| compound | space group | case | theory | result |
|---|---|---|---|---|
| CaPd4Au8 | I4/mmm | - | r2SCAN meta-GGA | calculated bandgap 0.00 eV |
| FeSbSe | P21/c | (010) surface, no spin | r2SCAN+rVV10 | VBM depth below vacuum 4.85 eV |
| Nb2NiSi2 | P4/mbm | - | r2SCAN meta-GGA | formation enthalpy -0.56 eV per atom |
| BeSiP2 | I-42d | - | HSE06 hybrid DFT | largest principal value of the lattice thermal conductivity tensor at 300 K (HSE06, phonon BTE) 143.27 W/(m·K) |
| NdMoO4 | C2/c | - | HSE06 hybrid DFT | formation enthalpy -2.68 eV per atom |
| Si2BP | I-42d | - | r2SCAN meta-GGA | high-frequency dielectric constant ε∞ (r2SCAN) 10.32 |
| Tb4RhIn | F-43m | - | r2SCAN meta-GGA | formation enthalpy -0.64 eV per atom |
| Nb5Sn | Cmmm | - | r2SCAN meta-GGA | formation enthalpy -0.12 eV per atom |
| AgZn2BO4 | I-42m | - | r2SCANh | atomic volume 10.3 A^3/atom |
| ordered SrZr0.75Ti0.25O3 | P4/mmm | - | HSE06 hybrid DFT | calculated band-gap energy (incl. SOC) 3.41 eV; density 5.27 g/cm³; formation energy ΔEcp relative to the most competing phases 52 meV atom⁻¹ |
| chalcopyrite zinc tin phosphide | - | temperature: 300, bands: hse06, doping: 20 | Boltzmann transport at a constant relaxation time (r2SCAN's bands fitted to HSE06's, with spin-orbit coupling) | Seebeck coefficient at 300 K and a hole concentration of 10²⁰ cm⁻³ in the constant relaxation time approximation 140 μV K⁻¹; transport effective mass of holes for p = 10²⁰ cm⁻³ at 300 K 0.46 m_e; Fermi surface complexity factor at 300 K for a hole concentration of 10²⁰ cm⁻³ 4.1; peak thermoelectric power factor (PF) for holes at 300 K with a constant relaxation time of 10 fs 13.5 μW/(cm K²); p-type PF_max (best axis, 300 K, τ = 10 fs) 13.5 μW/(cm K²); p-type PF_best/PF_worst at 300 K and the optimal doping for the best axis 1.0 |
| Ge2Te3 | P-31m | (0001) surface plane | r2SCAN+D4 | work function φ 5.04 eV |
| Heusler LiNi2Ge | - | (110) surface plane, no spin | r2SCAN meta-GGA | surface formation energy 1.18 J/m^2 |
| Cu2ZnGeTe3Se | Cm | - | r2SCAN+rVV10 | bulk modulus 60 GPa |
| BiZn2VO6 | P-1 | - | r2SCAN meta-GGA | formation enthalpy -1.92 eV per atom |
| Bi2Sn2Te5 | P-3m1 | - | r2SCAN meta-GGA | magnetic moment per atom 0.00 Bohr magnetons per atom |